DFT results

crystal; system; theory; kinetic energy of the SiCl along the normal (at 10.03 fs) [eV]; kinetic energy of the SiCl along the normal (at 21 fs) [eV]; kinetic energy of the SiCl along the normal (at 35.45 fs) [eV]; kinetic energy of the SiCl along the normal (at 53.68 fs) [eV]; kinetic energy of the SiCl along the normal (at 72.28 fs) [eV]; kinetic energy of the SiCl along the normal (at 94.2 fs) [eV]
Si0.5Ge0.5(100)-(2×1), with one Cl on each dimer atom; recoil ejection of SiCl from the surface, kick along the outward normal to the group SiCl as a whole, which has 2 Si-Si and 1 Si-Ge bonds to the surface and whose Si lies 2.10 Å below the highest atom, 1.22 nm² cell at 0 K, one trajectory after a recoil of 8.721 eV; r2SCAN molecular dynamics; 7.80; 5.80; 3.52; 2.36; 1.79; 1.36